Simulation summary

Crystal; Case; Method; Remark; Stable charge state q at EF = EV (amorphous ZrO2) [e]; Thermodynamically stable charge state for EF at the a-ZrO2 CBM [e]
O vacancy near the amorphous ZrO2/amorphous SiO2 interface; 1.3 Å from interface 2 in a-ZrO2, coordinated by 3 Zr; TASK; "one site in one model; shallow levels aren't counted; the defect moves or rebonds away from this site; a nearby site is lower; a lower state of another sort isn't counted; a lower structure may be missing"; 2; 0.00
O_i point defect near the interface of a-ZrO2 on a-Al2O3; 5.3 Å from interface 1 in a-ZrO2, bonded to 3 Zr for q = +2 and to 3 Zr for q = -2; TASK; "one site in one model; shallow levels aren't counted; the defect moves or rebonds away from this site; its depth differs with its charge"; 2; -2